First-principles data

rigid-ion Morse (force field) gives ordered Mg0.5Zn0.5O [Cmmm] (biaxially strained by -0.8% in the (001) plane) an E_strain of 0.450 meV/atom and a mean in-plane stress σ∥ (positive = tensile) of -0.702 GPa.
MACE-MPA-0 (machine-learned potential) predicts that K3SbTe4 [R3c] (-2.4% strain along [11-20], no Poisson relaxation) (remark: doubtful) has an E_strain of 1.146 meV/atom and a uniaxial stress (tension positive) of -0.380 GPa.